DFT results

When V_O + H near the interface of o-HfO2(100) on amorphous SiO2 (0.7 Å into the orthorhombic HfO2 from interface 1) is calculated with r2SCAN (remark: one site in one model; shallow levels aren't counted; the passivant doesn't stay bonded at the defect; the defect moves or rebonds away from this site; its depth differs with its charge), the stable charge state with the Fermi level at the VBM of orthorhombic HfO2 is 3 e and the stable charge state with the Fermi level at the CBM of orthorhombic HfO2 is -1 e.